Simulation summary

Measurements on Te (P3121) find a bulk modulus of 23 GPa (298 K, isothermal). At the r2SCAN+rVV10 level, orthorhombic Te (tellurium) [Pmma, #51] shows a K_0 of 42 GPa.